RPBE on r2SCAN+rVV10 geometries predicts that Re adatom on a free-standing 1H-WSe$_2$ monolayer with a V_Se2 column vacancy (top and bottom Se of the same column missing) (remark: the same calculation in r2SCAN+rVV10 missed its lab check) has an energy relative to an adatom on the pristine sheet (at its deepest site) of -3.43 eV and an energy relative to an adatom on the pristine sheet (at the transition state for passing through) of -2.01 eV.

HSE06+rVV10 on r2SCAN+rVV10 geometries gives single Re atom on freestanding 1H-MoS$_2$ monolayer with two adjacent S vacancies in the top S layer (remark: the same calculation in r2SCAN+rVV10 missed its lab check) an energy relative to an adatom on the pristine sheet (at the transition state for passing through) of -0.15 eV.

RPBE on r2SCAN+rVV10 geometries predicts that one Re atom on free-standing graphene with a single C vacancy (remark: the same calculation in r2SCAN+rVV10 missed its lab check) has an energy relative to an adatom on the pristine sheet (at its deepest site) of -7.94 eV and an energy relative to an adatom on the pristine sheet (at the transition state for passing through) of -4.12 eV.

RPBE on r2SCAN+rVV10 geometries predicts that one Re atom on free-standing monolayer 1H-WS2 with two S vacancies, one in each face and as close as they can be (remark: the same calculation in r2SCAN+rVV10 missed its lab check) has an energy relative to an adatom on the pristine sheet (at its deepest site) of -2.82 eV and an energy relative to an adatom on the pristine sheet (at the transition state for passing through) of 0.30 eV.

HSE06+rVV10 on r2SCAN+rVV10 geometries gives isolated Re atom on substrate-free single-layer h-BN with a 21.8° misorientation tilt boundary of pentagons and heptagons having homonuclear B-B bonds (remark: the same calculation in r2SCAN+rVV10 missed its lab check) an energy relative to an adatom on the pristine sheet (at its deepest site) of -0.74 eV and an energy relative to an adatom on the pristine sheet (at the transition state for passing through) of 1.35 eV.

HSE06+rVV10 on r2SCAN+rVV10 geometries predicts that one Re atom on free-standing monolayer 1T-SnS2 with two S vacancies, one in each face and as close as they can be (remark: the same calculation in r2SCAN+rVV10 missed its lab check) has an energy relative to an adatom on the pristine sheet (at its deepest site) of -2.08 eV.

rev-vdW-DF2 on r2SCAN+rVV10 geometries gives lone rhenium atom on a free-standing one-layer 1T-HfS$_2$ membrane with two S vacancies, one in each face and as near each other as possible (remark: the same calculation in r2SCAN+rVV10 missed its lab check) an energy relative to an adatom on the pristine sheet (at its deepest site) of -1.33 eV and an energy relative to an adatom on the pristine sheet (at the transition state for passing through) of -0.33 eV.